Simulation summary

- Ir$_{4}$Si$_{5}$ (P2$_{1}$/m, No. 11), crystal structure from r2SCAN, cell edges b, a, c in order of increasing length: GGA-PBEsol mean Fermi velocity 6.86 ×10⁵ m/s